Relaxed structures from a DFT study of these cases:
- W on Ga's site with added H near the interface of amorphous SiO2 on amorphous InGaZnO4
- W on Ga's site near the interface of amorphous SiO2 on amorphous InGaZnO4

They can include metastable forms and reference structures, such as a clean host or a free molecule. Learned potentials proposed many of the starting structures, and made any amorphous part.

A periodic cell (Ga19HIn20O150Si35WZn20, charge -1, net moment 1 μB), relaxed in r2SCAN:
246
Lattice="11 0 0 0 11 0 0 0 26.3236" pbc="T T T"
Si 9.311 10.093 0.106
O 7.622 10.009 0.155
O 9.781 0.564 0.417
O 6.729 1.921 0.365
O 4.633 3.759 0.538
O 1.528 7.513 0.487
Zn 8.845 2.158 0.576
Zn 0.453 5.801 0.572
Ga 6.268 0.19 0.702
O 2.134 2.541 0.69
O 2.144 10.489 0.771
In 5.384 5.824 0.919
O 9.555 6.03 0.995
O 6.658 7.475 1.109
O 9.975 9.039 1.17
In 8.624 7.559 1.933
Ga 0.873 8.704 1.918
Zn 2.969 3.907 1.957
O 9.024 3.258 2.142
In 1.873 1.023 2.165
O 1.043 4.755 2.18
O 6.008 10.799 2.452
O 4.26 5.419 2.652
Zn 4.574 9.39 2.698
Ga 10.664 3.632 2.842
O 2.65 8.464 2.827
O 5.967 2.871 3.125
O 10.905 7.476 3.091
O 0.699 10.269 3.092
O 0.427 2.035 3.307
O 3.469 10.934 3.321
O 3.105 2.547 3.402
Zn 7.825 2.515 3.429
Zn 3.618 7.001 3.729
O 8.129 8.572 3.683
Ga 5.528 4.538 3.761
Zn 7.36 10.31 3.834
O 6.991 5.657 3.872
Zn 0.76 5.912 3.914
In 4.99 1.234 3.968
O 8.522 0.849 4.18
O 5.095 8.224 4.233
Ga 2.191 9.864 4.15
O 10.338 4.524 4.492
In 10.596 0.616 4.62
In 9.918 8.19 4.809
O 2.388 6.137 4.929
Zn 6.795 7.416 4.868
Ga 2.492 2.221 5.124
O 6.113 10.919 5.236
In 8.38 4.958 5.347
O 1.701 0.567 5.37
O 4.738 4.603 5.431
O 7.256 3.181 5.537
O 2.582 9.005 5.697
O 10.633 9.841 5.749
O 4.189 1.902 5.87
O 8.55 6.966 5.851
Zn 5.015 9.326 5.925
O 0.156 6.974 6.095
In 7.868 1.256 6.304
O 10.066 1.841 6.3
O 1.82 3.56 6.258
Zn 10.818 3.64 6.334
Ga 3.124 4.976 6.274
Ga 1.856 7.511 6.498
Ga 5.623 3.535 6.702
O 6.176 7.943 6.923
In 1.891 10.473 7.235
O 9.405 4.777 7.292
O 8.131 10.467 7.301
O 2.981 6.384 7.44
O 6.086 1.85 7.545
Ga 9.982 6.614 7.512
O 4.179 10.16 7.491
Ga 4.438 0.992 7.584
O 6.564 4.923 7.649
Zn 9.959 9.859 7.575
O 3.951 3.872 7.87
Ga 7.508 8.823 7.853
O 2.669 1.233 8.18
O 1.523 8.6 8.191
Zn 10.284 1.636 8.339
O 9.208 8.123 8.258
O 8.425 2.222 8.427
Ga 2.323 3.013 8.4
Zn 5.691 6.603 8.362
O 0.233 10.961 8.514
Ga 7.938 4.045 8.593
O 0.491 3.228 8.7
O 0.338 6.157 8.804
Ga 6.743 1.511 9.354
In 2.3 6.948 9.401
O 4.367 7.584 9.512
O 6.767 9.188 9.495
In 4.718 9.608 9.542
O 4.971 0.748 9.579
Ga 10.771 4.652 9.656
Zn 4.765 4.026 9.773
O 6.57 3.33 9.904
Zn 0.5 9.399 9.876
O 8.943 4.82 9.965
O 3.044 2.981 10.213
O 6.396 6.173 10.432
O 3.514 5.495 10.555
O 7.58 0.775 10.812
O 3.04 10.006 10.808
O 10 10.192 10.83
In 3.088 1.038 10.853
O 1.345 8.022 11.061
In 7.91 9.707 11.182
O 0.587 4.884 11.302
Ga 7.977 5.786 11.283
Ga 4.834 6.631 11.286
O 9.772 2.43 11.458
Zn 2.434 4.205 11.565
Ga 10.46 0.734 11.735
In 7.741 2.643 11.796
O 9.132 7.117 11.78
O 1.212 1.326 11.891
O 4.789 8.301 12.197
O 5.697 2.485 12.325
In 0.237 6.801 12.341
Zn 10.711 3.707 12.604
O 7.606 4.575 12.632
H 6.939 7.779 12.675
In 2.711 8.963 12.676
O 3.632 0.998 12.955
O 4.618 5.593 13.046
O 2.284 6.878 13.33
O 6.062 0.039 13.397
Si 5.137 1.409 13.435
O 9.915 10.955 13.42
O 2.45 4.166 13.469
Zn 8.729 7.834 13.549
W 6.062 8.968 13.519
O 10.37 5.387 13.661
O 10.615 8.334 13.749
In 1.82 1.55 13.942
In 5.927 4.071 13.907
Si 3.159 5.59 13.856
O 1.421 10.24 13.863
O 8.278 2.094 14.126
O 10.941 2.583 14.148
Zn 7.974 0.228 14.169
Si 10.871 9.86 14.193
O 7.712 9.311 14.346
O 4.196 9.328 14.436
O 6.065 7.439 14.693
O 5.188 2.282 14.769
Si 9.576 2.529 15.023
Si 9.78 5.439 15.148
O 8.536 6.555 15.172
O 3.464 5.686 15.455
O 9.239 4.001 15.613
O 6.447 4.979 15.628
Si 6.932 6.474 15.666
O 10.412 10.011 15.761
O 2.162 1.86 15.894
Si 4.204 9.696 16.041
O 10.928 5.905 16.166
O 5.495 10.662 16.213
O 9.882 1.544 16.273
O 7.981 10.898 16.547
O 2.866 10.422 16.557
Si 9.601 0.021 16.724
O 4.31 3.74 17.029
Si 3.558 5.152 16.981
O 4.469 8.444 17.005
Si 2.543 0.93 17.12
O 6.783 7.098 17.157
Si 6.553 0.267 17.258
O 6.343 1.859 17.41
O 2.038 5.029 17.557
Si 0.537 5.624 17.62
Si 4.959 2.57 17.909
Si 5.364 7.429 17.88
O 3.843 1.402 17.987
O 4.416 6.123 17.973
O 1.351 0.876 18.216
O 0.56 7.092 18.305
O 10.002 10.749 18.254
O 10.576 4.631 18.474
O 6.474 10.565 18.712
Si 0.007 0.737 19.07
O 10.169 2.112 19.225
O 5.799 8.083 19.308
O 5.343 3.161 19.375
O 2.619 8.172 19.599
Si 10.36 3.627 19.723
Si 1.166 7.465 19.736
Si 5.907 9.613 19.882
O 4.386 9.979 20.319
O 3.128 4.097 20.395
O 0.349 0.132 20.52
O 0.194 8.496 20.514
Si 4.705 3.899 20.642
O 9.105 4.104 20.647
O 1.345 6.111 20.584
O 0.667 3.594 20.66
O 5.298 5.394 20.862
Si 3.363 8.864 20.869
Si 1.786 4.648 21.078
O 6.777 9.788 21.221
Si 0.657 9.801 21.37
O 4.069 7.682 21.735
O 2.23 9.631 21.73
O 4.945 3.023 21.98
Si 5.043 6.435 22.074
Si 8.818 3.993 22.238
O 6.501 7.005 22.413
O 7.519 3.08 22.499
O 1.943 4.755 22.671
O 6.091 0.851 22.807
O 8.93 8.082 22.815
O 10.867 9.87 22.753
Si 6.786 10.388 22.75
O 8.563 5.454 22.938
Si 6.096 2.45 22.959
O 10.146 3.44 22.97
O 8.365 10.647 23.071
Si 7.888 6.917 23.199
O 4.395 5.589 23.323
Si 9.456 9.51 23.411
O 6.129 9.385 23.805
Si 2.933 5.101 23.886
O 5.753 2.886 24.481
Si 10.562 3.464 24.545
O 2.365 6.395 24.688
O 0.741 2.383 24.766
O 2.968 3.737 24.768
O 7.62 6.947 24.804
O 2.822 9.122 25.039
O 9.692 9.434 24.993
O 2.991 0.967 25.066
O 10.899 4.955 25.136
O 9.135 3.183 25.3
Si 2.242 2.403 25.399
In 8.701 5.282 25.646
In 6.195 8.481 25.624
Si 2.741 7.619 25.692
Si 3.165 10.52 25.845
Si 5.934 3.23 26.057
O 4.292 7.321 26.175
O 6.851 4.58 26.252
O 4.774 10.345 26.276

A periodic cell (Ga19HIn20O150Si35WZn20, charge +4), relaxed in r2SCAN:
246
Lattice="11 0 0 0 11 0 0 0 26.3236" pbc="T T T"
O 6.899 4.567 0.02
Si 9.344 10.119 0.11
O 4.721 10.302 0.119
O 7.649 9.999 0.195
O 6.734 1.925 0.43
Zn 0.476 5.826 0.444
O 9.813 0.574 0.495
Zn 8.874 2.16 0.474
O 1.562 7.514 0.524
O 4.649 3.784 0.564
Ga 6.286 0.181 0.698
O 2.124 2.515 0.675
O 2.076 10.413 0.815
In 5.412 5.832 0.884
O 9.582 6.073 0.942
O 6.601 7.534 1.165
O 10.023 9.072 1.186
In 8.612 7.607 1.8
Ga 0.918 8.798 1.838
Zn 3.039 3.877 1.868
O 9.123 3.305 2.029
In 1.902 1.038 2.145
O 1.114 4.769 2.083
O 6.058 10.838 2.48
Zn 4.607 9.433 2.591
O 4.319 5.451 2.664
Ga 10.737 3.662 2.754
O 2.729 8.504 2.834
O 0.031 7.574 3.127
O 0.72 10.304 3.145
Zn 7.873 2.564 3.217
O 6.022 2.917 3.188
O 0.536 2.119 3.344
O 3.523 10.961 3.347
O 3.197 2.561 3.368
Zn 3.691 7.024 3.646
O 8.16 8.568 3.603
Zn 0.864 5.944 3.664
Zn 7.514 10.368 3.729
Ga 5.548 4.575 3.779
O 7.033 5.668 3.866
In 5.059 1.25 3.959
O 8.559 0.982 4.08
Ga 2.25 9.878 4.122
O 5.125 8.283 4.242
O 10.393 4.631 4.396
In 10.619 0.667 4.546
Zn 6.85 7.453 4.691
In 9.948 8.247 4.758
O 2.416 6.108 4.882
Ga 2.509 2.24 5.057
O 6.321 10.979 5.237
In 8.458 4.991 5.277
O 1.698 0.593 5.375
O 4.81 4.689 5.493
O 7.337 3.252 5.613
O 2.353 9.054 5.736
O 9.915 10.052 5.706
Zn 5.198 9.426 5.838
O 4.228 1.964 5.859
O 8.583 7.001 5.863
In 7.944 1.254 6.221
O 10.13 1.924 6.216
O 1.834 3.592 6.163
Zn 10.873 3.716 6.156
Ga 1.962 7.366 6.201
Ga 3.16 4.902 6.316
O 0.166 7.309 6.275
Ga 5.716 3.503 6.643
O 6.109 7.971 6.994
In 1.941 10.557 7.216
O 9.477 4.809 7.267
O 4.22 10.222 7.299
O 3.068 6.472 7.406
O 6.143 1.859 7.526
Ga 9.9 6.694 7.489
Ga 4.5 1.03 7.57
Zn 9.775 9.981 7.613
O 6.472 4.816 7.84
O 3.918 3.961 7.942
Ga 7.401 8.8 7.948
O 7.789 10.633 7.862
Zn 5.308 6.485 8.03
Zn 10.481 1.756 8.206
O 2.75 1.266 8.255
O 8.58 2.136 8.335
O 9.122 8.213 8.325
O 0.213 10.957 8.373
Ga 2.449 3.023 8.625
Ga 7.989 3.902 8.563
O 2.166 9.035 8.737
O 0.293 6.31 8.835
O 0.629 3.301 8.851
Ga 7.011 1.084 9.157
In 2.23 7.013 9.401
In 4.321 9.544 9.37
O 5.074 0.539 9.514
Ga 10.763 4.755 9.636
O 4.466 7.483 9.619
Zn 5.124 3.917 9.701
O 6.747 8.853 9.776
O 6.785 2.952 9.887
O 8.908 4.895 9.878
Zn 0.788 9.634 9.949
H 6.418 7.976 10.035
O 3.348 3.041 10.356
O 6.081 5.613 10.563
O 7.629 0.362 10.812
O 3.029 5.701 10.81
O 10.326 10.274 10.933
In 3.464 1.122 11.104
In 8.422 9.444 11.057
Ga 7.814 5.649 11.197
O 1.352 8.085 11.216
O 3.333 10.078 11.194
Ga 4.631 6.407 11.335
O 9.7 2.37 11.396
O 0.394 4.881 11.395
Zn 2.232 4.086 11.571
In 7.667 2.307 11.717
O 8.48 7.322 11.666
Ga 10.64 0.872 11.857
O 1.37 1.544 11.942
O 5.657 2.293 12.334
O 5.182 8.231 12.289
In 0.533 6.707 12.515
Zn 10.123 3.885 12.552
O 7.811 4.382 12.559
In 2.511 9.053 12.785
O 4.676 5.55 13.119
O 3.583 1.075 13.273
O 7.649 9.292 13.34
O 9.897 0.009 13.433
O 2.424 4.191 13.521
O 2.419 6.914 13.493
Si 5.106 1.454 13.63
Zn 8.81 7.585 13.563
O 10.573 8.365 13.616
O 5.93 10.98 13.614
O 10.118 5.637 13.654
W 5.803 9.047 13.714
In 6.179 4.053 13.917
In 1.81 2.041 14.017
O 10.784 2.766 14.047
Si 3.238 5.549 13.969
O 1.358 10.271 13.951
O 8.174 2.071 14.087
Zn 8.006 0.158 14.19
Si 10.818 9.87 14.195
O 4.111 9.263 14.601
O 6.288 7.694 14.813
O 5.349 2.409 14.864
Si 9.47 2.559 14.981
Si 9.758 5.473 15.237
O 8.585 6.681 15.391
O 3.528 5.634 15.545
O 9.091 4.045 15.55
O 6.43 5.153 15.571
O 10.26 9.932 15.728
Si 6.992 6.572 15.86
O 2.132 1.982 15.976
O 0.032 5.774 16.128
O 9.827 1.523 16.163
Si 4.079 9.714 16.255
O 5.426 10.612 16.252
O 7.9 10.856 16.396
O 2.755 10.491 16.638
Si 9.532 0.018 16.687
O 4.405 3.716 17.093
Si 3.58 5.081 17.082
O 4.379 8.418 17.12
Si 2.456 1.025 17.205
Si 6.528 0.21 17.291
O 6.712 7.162 17.304
O 6.318 1.787 17.484
O 2.052 4.909 17.589
Si 0.578 5.569 17.651
Si 4.961 2.536 18.026
O 3.791 1.414 18.053
O 4.382 6.087 18.075
Si 5.272 7.42 18.051
O 1.224 0.965 18.231
O 0.646 7.066 18.25
O 9.888 10.808 18.218
O 10.53 4.639 18.454
O 6.514 10.438 18.694
Si 10.88 0.787 19.091
O 10.034 2.155 19.239
O 5.358 3.13 19.472
O 5.735 8.061 19.451
O 2.649 8.178 19.604
Si 10.296 3.665 19.738
Si 1.196 7.46 19.714
Si 5.901 9.615 19.961
O 4.38 10.023 20.337
O 3.102 4.045 20.401
O 0.223 0.129 20.504
O 1.359 6.095 20.549
O 0.195 8.489 20.452
O 0.628 3.597 20.63
Si 4.674 3.905 20.707
O 9.069 4.207 20.66
O 5.221 5.424 20.889
Si 3.343 8.907 20.89
Si 1.763 4.628 21.072
Si 0.605 9.799 21.334
O 6.779 9.823 21.278
O 2.183 9.691 21.689
O 4.035 7.739 21.792
O 4.905 3.07 22.067
Si 4.991 6.468 22.106
Si 8.792 4.025 22.247
O 7.499 3.105 22.492
O 6.461 7.014 22.453
O 1.916 4.747 22.669
O 10.83 9.84 22.725
O 6.073 0.886 22.845
Si 6.767 10.428 22.808
O 10.144 3.452 22.924
O 8.882 8.088 22.87
Si 6.09 2.481 22.99
O 8.531 5.451 23.041
Si 7.842 6.926 23.241
O 8.34 10.661 23.158
O 4.355 5.618 23.36
Si 9.441 9.516 23.43
Si 2.909 5.067 23.889
O 6.062 9.448 23.862
O 5.79 2.91 24.529
Si 10.558 3.437 24.491
O 0.72 2.345 24.751
O 2.965 3.688 24.759
O 2.328 6.323 24.762
O 7.567 6.954 24.856
O 9.731 9.457 25.013
O 2.971 0.909 25.121
O 10.889 4.92 25.113
O 2.828 9.088 25.06
O 9.107 3.172 25.222
Si 2.222 2.363 25.375
In 8.714 5.268 25.592
In 6.175 8.477 25.618
Si 2.75 7.58 25.695
Si 3.133 10.469 25.887
Si 5.961 3.237 26.093
O 4.305 7.299 26.17

A periodic cell (Ga19HIn20O150Si35WZn20, charge +4), relaxed in r2SCAN:
246
Lattice="11 0 0 0 11 0 0 0 26.3236" pbc="T T T"
O 6.887 4.586 0
Si 9.345 10.125 0.119
O 4.744 10.311 0.073
O 7.651 10.017 0.199
O 6.749 1.939 0.441
O 9.826 0.571 0.531
Zn 8.894 2.16 0.475
Zn 0.47 5.834 0.514
O 1.558 7.517 0.501
O 4.658 3.782 0.593
Ga 6.281 0.193 0.705
O 2.141 2.536 0.71
O 2.093 10.429 0.806
In 5.395 5.841 0.904
O 9.569 6.058 0.986
O 6.604 7.53 1.153
O 10.014 9.055 1.175
In 8.599 7.607 1.823
Ga 0.909 8.779 1.839
Zn 3.029 3.898 1.926
O 9.137 3.297 2.041
In 1.879 1.036 2.146
O 1.113 4.795 2.153
O 6.005 10.852 2.477
Zn 4.564 9.449 2.615
O 4.298 5.465 2.687
Ga 10.736 3.682 2.793
O 2.694 8.505 2.823
O 0.005 7.553 3.101
O 0.695 10.308 3.128
Zn 7.842 2.541 3.159
O 6.004 2.909 3.214
O 0.538 2.13 3.381
O 3.175 2.593 3.435
O 3.46 10.983 3.351
O 8.127 8.564 3.621
Zn 3.654 7.044 3.704
Zn 7.43 10.344 3.743
Ga 5.534 4.576 3.793
Zn 0.863 5.972 3.78
O 6.992 5.7 3.892
In 4.992 1.268 3.993
O 8.504 0.963 4.065
Ga 2.207 9.868 4.124
O 5.089 8.313 4.239
O 10.376 4.624 4.435
In 10.573 0.663 4.524
In 9.931 8.21 4.741
Zn 6.804 7.483 4.761
O 2.403 6.188 4.971
Ga 2.43 2.209 5.089
O 6.234 10.975 5.234
In 8.43 5.011 5.278
O 1.606 0.575 5.438
O 4.758 4.615 5.484
O 7.299 3.304 5.658
O 2.491 9.074 5.721
O 9.983 10.014 5.657
O 4.09 1.829 5.909
O 8.576 7.008 5.888
Zn 5.076 9.441 5.872
In 7.875 1.292 6.165
O 10.065 1.916 6.206
Zn 10.832 3.709 6.193
O 0.17 7.16 6.163
O 1.819 3.574 6.268
Ga 3.119 4.948 6.266
Ga 1.93 7.502 6.439
Ga 5.692 3.578 6.733
O 6.145 8.012 6.897
O 9.44 4.817 7.287
In 1.941 10.535 7.268
O 3.134 6.432 7.44
O 6.111 1.863 7.464
Ga 9.929 6.702 7.467
Zn 9.748 10.085 7.525
O 4.182 10.168 7.481
Ga 4.467 1.017 7.607
O 6.476 4.944 7.818
O 7.802 10.678 7.755
O 3.967 3.916 7.947
Ga 7.448 8.795 7.916
Zn 5.288 6.578 7.973
Zn 10.434 1.762 8.2
O 9.211 8.265 8.287
O 1.619 8.658 8.26
O 2.72 1.25 8.424
O 8.56 2.204 8.358
O 0.185 10.983 8.417
Ga 2.4 3.076 8.526
Ga 7.98 3.998 8.513
O 0.581 3.292 8.818
O 0.286 6.259 8.83
Ga 7.024 1.131 9.064
In 2.242 6.991 9.402
O 5.107 0.655 9.52
In 4.787 9.565 9.503
Ga 10.732 4.729 9.642
O 4.397 7.515 9.57
O 6.749 8.814 9.636
Zn 0.358 9.277 9.642
O 6.72 3.022 9.784
Zn 5.034 3.929 9.794
O 8.879 4.892 9.916
O 3.218 3.126 10.351
O 7.614 0.406 10.734
In 3.194 1.079 10.782
O 6.032 5.495 10.768
O 10.134 10.038 10.88
O 3.032 5.861 10.965
In 8.196 9.371 10.97
O 3.386 10.033 11.047
O 1.235 8.093 11.101
Ga 7.8 5.611 11.283
Ga 4.688 6.592 11.255
O 9.764 2.281 11.374
O 0.401 4.847 11.386
In 7.723 2.381 11.481
Ga 10.523 0.66 11.653
Zn 2.326 4.191 11.674
O 1.284 1.128 11.832
O 8.382 7.298 11.761
O 5.257 8.346 12.225
O 5.915 2.526 12.48
Zn 10.162 3.829 12.548
In 0.521 6.685 12.467
O 8.074 4.267 12.576
In 2.406 9.104 12.578
O 3.567 1.433 12.944
O 4.542 5.975 13.228
O 5.696 0.014 13.339
O 10.015 0.028 13.433
O 7.654 9.448 13.35
Si 5.068 1.577 13.486
O 2.315 4.489 13.559
O 2.269 7.168 13.576
Zn 8.809 7.686 13.579
O 10.603 8.383 13.63
O 10.171 5.649 13.674
W 5.764 9.193 13.674
H 5.32 5.807 13.837
In 1.694 1.594 13.906
O 1.435 10.273 13.997
O 10.89 2.765 14.078
Si 3.081 5.807 14.058
Zn 8.165 0.115 14.187
Si 10.875 9.864 14.214
O 8.297 2 14.307
In 6.831 3.548 14.277
O 4.128 9.267 14.62
O 5.368 2.201 14.912
O 6.374 7.903 14.853
O 6.327 5.368 14.953
Si 9.655 2.545 15.081
Si 9.786 5.499 15.227
O 8.587 6.666 15.392
O 9.084 4.043 15.52
O 3.462 5.832 15.625
Si 6.958 6.617 15.703
O 10.315 9.958 15.741
O 2.164 1.83 15.832
O 0.027 5.737 16.169
O 5.528 10.592 16.201
O 10.011 1.541 16.277
Si 4.17 9.691 16.265
O 7.997 10.919 16.434
Si 9.622 0.027 16.747
O 2.856 10.445 16.718
O 4.508 3.83 17.006
Si 3.554 5.126 17.099
O 4.504 8.393 17.107
Si 2.499 1.006 17.154
O 6.633 6.819 17.236
Si 6.582 0.248 17.266
O 6.359 1.833 17.433
O 2.044 4.814 17.593
Si 0.584 5.515 17.684
O 3.814 1.511 17.962
Si 4.997 2.607 17.952
Si 5.302 7.34 18.052
O 1.277 0.997 18.198
O 4.278 6.11 18.173
O 0.675 7.014 18.272
O 9.986 10.762 18.264
O 10.531 4.589 18.479
O 6.538 10.488 18.674
Si 10.973 0.774 19.115
O 10.08 2.11 19.281
O 5.377 3.171 19.411
O 5.885 8.046 19.374
O 2.675 8.144 19.601
Si 1.223 7.433 19.733
Si 10.326 3.625 19.778
Si 5.958 9.6 19.918
O 4.422 9.963 20.269
O 3.144 4.057 20.407
O 0.366 0.122 20.512
O 0.238 8.483 20.462
O 0.674 3.568 20.643
O 1.371 6.075 20.578
Si 4.719 3.902 20.691
O 9.098 4.168 20.691
O 5.296 5.405 20.886
Si 3.394 8.866 20.874
Si 1.8 4.61 21.091
O 6.81 9.822 21.247
Si 0.679 9.78 21.353
O 2.255 9.643 21.708
O 4.105 7.707 21.759
O 4.961 3.039 22.029
Si 5.054 6.442 22.108
Si 8.827 4.021 22.285
O 7.535 3.103 22.541
O 6.514 7.001 22.458
O 1.953 4.717 22.684
O 10.887 9.841 22.731
O 6.11 0.873 22.846
Si 6.813 10.42 22.784
O 8.935 8.093 22.87
Si 6.118 2.468 23.002
O 10.188 3.463 22.953
O 8.576 5.458 23.053
O 8.39 10.668 23.101
Si 7.893 6.935 23.254
O 4.396 5.594 23.351
Si 9.483 9.528 23.422
O 6.133 9.424 23.836
Si 2.941 5.076 23.897
O 5.779 2.893 24.536
Si 10.586 3.461 24.526
O 2.355 6.358 24.715
O 0.744 2.366 24.789
O 2.987 3.716 24.796
O 7.614 6.975 24.865
O 2.833 9.107 25.05
O 9.742 9.5 25.009
O 2.991 0.939 25.133
O 9.127 3.188 25.238
O 10.91 4.94 25.155
Si 2.246 2.388 25.408
In 8.721 5.278 25.621
In 6.184 8.488 25.619
Si 2.753 7.597 25.68
Si 3.146 10.486 25.88
Si 5.961 3.245 26.099
O 4.306 7.309 26.165

A periodic cell (Ga19HIn20O150Si35WZn20, charge +4), relaxed in r2SCAN:
246
Lattice="11 0 0 0 11 0 0 0 26.3236" pbc="T T T"
O 6.916 4.594 0.033
Si 9.396 10.147 0.097
O 4.774 10.335 0.107
O 7.7 10.012 0.192
O 9.86 0.604 0.474
O 6.783 1.948 0.466
Zn 8.93 2.189 0.487
Zn 0.499 5.875 0.482
O 1.603 7.546 0.494
O 4.678 3.794 0.604
Ga 6.342 0.196 0.712
O 2.159 2.543 0.705
O 2.123 10.431 0.811
In 5.42 5.859 0.891
O 9.598 6.127 0.936
O 6.581 7.587 1.179
O 10.078 9.108 1.175
In 8.609 7.675 1.737
Ga 0.994 8.832 1.814
Zn 3.071 3.917 1.911
O 9.198 3.374 2.009
O 1.18 4.834 2.113
In 1.979 1.058 2.16
O 6.12 10.841 2.493
Zn 4.687 9.437 2.622
O 4.366 5.496 2.689
Ga 10.812 3.715 2.752
O 2.845 8.526 2.808
O 0.148 7.592 3.078
O 0.81 10.331 3.141
Zn 7.926 2.62 3.158
O 6.075 2.939 3.179
O 3.575 0.001 3.342
O 0.584 2.151 3.312
O 3.238 2.608 3.416
O 8.225 8.6 3.563
Zn 3.752 7.065 3.736
Ga 5.622 4.608 3.764
O 7.113 5.701 3.815
Zn 0.981 5.999 3.751
Zn 7.588 10.4 3.757
O 8.604 1.048 4.047
In 5.117 1.273 3.953
Ga 2.331 9.872 4.11
O 5.216 8.308 4.3
O 10.482 4.652 4.41
In 10.688 0.714 4.506
Zn 6.937 7.483 4.644
In 10.023 8.223 4.682
O 2.486 6.224 4.974
Ga 2.583 2.247 5.11
In 8.545 5.049 5.239
O 6.376 0.011 5.262
O 1.719 0.645 5.457
O 4.873 4.712 5.463
O 9.954 10.059 5.534
O 7.399 3.361 5.59
O 2.549 9.117 5.719
O 4.292 1.914 5.855
O 8.625 7.049 5.854
Zn 5.295 9.423 5.912
O 0.232 7.174 6.113
In 7.978 1.367 6.154
O 10.16 1.952 6.201
Zn 10.951 3.745 6.157
O 1.938 3.61 6.266
Ga 3.229 5.015 6.278
Ga 1.986 7.553 6.45
Ga 5.796 3.622 6.67
O 6.267 8.12 7.148
O 9.535 4.847 7.273
In 2.097 10.589 7.305
O 3.192 6.487 7.45
Ga 10.013 6.72 7.427
O 4.313 10.201 7.429
Zn 9.851 10.253 7.375
Ga 4.705 1.025 7.512
O 6.285 1.974 7.477
O 7.964 10.757 7.834
O 4.072 3.992 7.89
O 6.562 4.93 7.866
Zn 5.424 6.614 8.091
Ga 7.621 8.894 8.096
Zn 10.603 1.833 8.19
O 1.645 8.669 8.179
O 2.998 1.312 8.339
O 9.418 8.346 8.268
O 0.287 0.029 8.355
O 8.73 2.27 8.387
Ga 2.544 3.087 8.5
Ga 8.083 4.019 8.57
O 0.337 6.317 8.827
O 0.727 3.348 8.851
Ga 7.309 1.19 9.161
O 5.506 0.556 9.431
In 2.306 7.073 9.403
Zn 0.106 9.097 9.373
In 4.903 9.514 9.418
Zn 5.232 4.069 9.604
Ga 10.792 4.777 9.635
O 4.428 7.52 9.618
O 6.915 8.887 9.81
O 6.856 3.039 9.884
O 8.936 5.003 9.923
O 3.404 3.187 10.29
O 6.043 5.65 10.621
In 3.964 1.258 10.745
O 3.389 10.28 10.688
O 8.04 0.52 10.895
O 10.302 10.042 10.881
O 2.947 5.921 11.025
O 1.234 8.189 11.02
Ga 7.788 5.699 11.244
In 8.316 9.399 11.222
O 9.667 2.567 11.395
O 0.468 4.943 11.371
Ga 4.626 6.52 11.36
Zn 2.322 4.16 11.532
Ga 10.166 0.808 11.59
O 1.016 1.115 11.824
In 7.628 2.484 11.781
O 8.61 7.275 11.764
In 1.67 10.112 11.796
O 5.593 1.967 12.105
O 5.029 8.207 12.315
In 0.421 6.848 12.37
Zn 10.391 3.87 12.598
O 7.608 4.463 12.642
O 3.437 1.014 12.981
O 4.556 5.453 13.18
O 9.667 10.902 13.316
O 7.484 9.237 13.403
Si 4.937 1.356 13.472
O 2.379 3.934 13.476
O 10.179 5.597 13.643
O 10.534 8.353 13.643
O 2.152 6.608 13.717
Zn 8.724 7.628 13.665
O 5.723 10.876 13.677
W 5.594 8.949 13.797
In 1.646 1.685 13.91
O 1.222 10.35 13.876
In 6.082 4.104 14.032
Si 3.15 5.252 14.019
O 8.075 2.041 14.067
O 10.744 2.639 14.062
Si 10.694 9.899 14.142
Zn 7.825 0.121 14.176
H 2.017 7.111 14.534
O 5.175 2.39 14.646
O 6.225 7.545 14.788
O 4.042 9.092 14.793
Si 9.388 2.517 14.948
Si 9.765 5.433 15.204
O 8.568 6.623 15.395
O 9.061 4.017 15.489
O 3.451 5.456 15.581
O 6.417 5.079 15.738
O 10.189 9.96 15.687
O 2.216 1.799 15.837
Si 6.975 6.525 15.897
O 0.019 5.705 16.144
O 9.696 1.515 16.169
O 5.327 10.548 16.344
Si 4.008 9.618 16.401
O 7.815 10.799 16.393
Si 9.441 0.003 16.677
O 2.658 10.364 16.759
O 4.356 3.605 17.121
Si 3.558 4.98 17.144
Si 2.401 0.955 17.172
Si 6.472 0.134 17.329
O 6.714 7.183 17.317
O 4.328 8.349 17.29
O 6.248 1.71 17.509
O 2.03 4.865 17.666
Si 0.543 5.508 17.679
O 1.104 1.044 18.116
O 3.703 1.337 18.085
Si 4.893 2.437 18.079
O 4.429 5.98 18.083
Si 5.29 7.338 18.122
O 9.823 10.787 18.201
O 0.604 7.012 18.263
O 10.494 4.576 18.471
O 6.516 10.355 18.724
Si 10.829 0.774 19.055
O 9.96 2.113 19.293
O 5.302 3.041 19.514
O 5.774 7.964 19.525
O 2.621 8.084 19.628
Si 1.151 7.402 19.733
Si 10.269 3.622 19.774
Si 5.903 9.538 19.994
O 4.369 9.935 20.323
O 0.278 0.087 20.422
O 3.093 4.048 20.429
O 0.164 8.456 20.451
O 0.624 3.532 20.635
O 1.275 6.04 20.576
Si 4.66 3.869 20.741
O 9.067 4.204 20.701
O 5.249 5.377 20.895
Si 3.326 8.835 20.895
Si 1.734 4.587 21.097
Si 0.6 9.776 21.303
O 6.772 9.809 21.302
O 2.171 9.636 21.683
O 4.029 7.682 21.802
O 4.896 3.055 22.11
Si 5.01 6.429 22.11
Si 8.797 4.03 22.29
O 7.5 3.114 22.534
O 6.471 6.994 22.462
O 1.907 4.712 22.691
O 10.808 9.877 22.678
Si 6.762 10.429 22.823
O 6.073 0.887 22.865
O 10.164 3.47 22.948
O 8.885 8.098 22.879
Si 6.092 2.48 23.029
O 8.544 5.46 23.081
O 8.331 10.666 23.178
Si 7.848 6.936 23.263
O 4.37 5.579 23.357
Si 9.446 9.53 23.425
Si 2.911 5.076 23.892
O 6.051 9.44 23.859
Si 10.588 3.462 24.515
O 5.8 2.9 24.571
O 2.338 6.374 24.703
O 0.748 2.367 24.778
O 2.979 3.727 24.802
O 7.576 6.98 24.878
O 2.879 9.124 25.044
O 9.78 9.482 24.999
O 3.008 0.945 25.137
O 10.922 4.938 25.147
O 9.129 3.196 25.23
Si 2.249 2.391 25.406
In 8.736 5.286 25.606
In 6.165 8.503 25.623
Si 2.778 7.608 25.657
Si 3.181 10.497 25.885
Si 5.988 3.252 26.129
O 4.329 7.295 26.124
